Computed values

| compound | space group | method | remark | highest zone-center phonon [cm-1] |
|---|---|---|---|---|
| SnSrBa | F-43m, cubic | DFT (LDA) | without LO-TO splitting | 102 |